First-principles data

## defect pyrochlore TaTlO₃, temperature: 1200
PET-MAD corrected by r²SCAN, by heating in classical dynamics results
Ts (first symmetry-changing transition of the MD-averaged structure, DFT-corrected ML potential): 112 K

## Ni₄Li₃O₈ (R3̄)
r²SCAN+U results
calculated bandgap energy: 0.50 eV

## Ba5In2Sb (I4/mcm)
r²SCAN+rVV10 results
remark: the magnetic order is undecided
magnetization M: 0.14 Bohr magnetons per atom

## CdTlI₂Cl (Amm2)
DFT (r2SCAN) results
ΔEf: -0.89 eV per atom